Computed values

reduced-density amorphous InGaZnO4 (ρ = 5.24 g cm⁻³), O atom (bonded to 2 In and 1 Zn; 3.49 Å from the defect) at interstitial H (charge -1; as a hydroxyl; nearest metals Zn at 2.5 Å, In at 2.7 Å, In at 2.7 Å, Zn at 3.1 Å and In at 3.3 Å)
functional: DFT-r2SCAN
remark: not checked against measurements; a learned potential made the glass; it may ionize in a larger cell; metals trap two of the electrons, and in HSE06 such forms are almost never as stable as charge +1; includes a lasting rearrangement of the glass; without the cell's charged background, about 0.2 eV higher per unit of positive charge; with the core hole its sign may differ
initial-state ΔBE(O 1s) vs. the O mean in the defect-free film: -0.90 eV
ΔEB(O 1s, initial state) with respect to the same site in the defect-free cell: -0.35 eV